According to LAK on r2SCAN geometries, an O atom (neighbours In at 2.11 Å (which has 4 O), In at 2.14 Å (4 O), In at 2.20 Å (5 O), In at 2.32 Å (6 O); 3.58 Å from the defect) at an O vacancy holding one H (charge 0; as H on metal; the missing O was bonded to 2 In and 1 Zn; nearest metals In at 1.8 Å, In at 1.9 Å, Zn at 2.2 Å, Zn at 2.5 Å and In at 3.5 Å) in InGaZnO4 (amorphous, low density, 5.24 g/cm³) (remark: not checked against measurements; a learned potential made the glass; this form is never the stable one in HSE06) has a ¹⁷O a_iso of -38.9 MHz, a ¹⁷O hyperfine principal value (smallest in magnitude) of -31.0 MHz, a ¹⁷O hyperfine principal value (intermediate in magnitude) of -31.1 MHz and a principal ¹⁷O hyperfine coupling constant of largest magnitude of -54.6 MHz.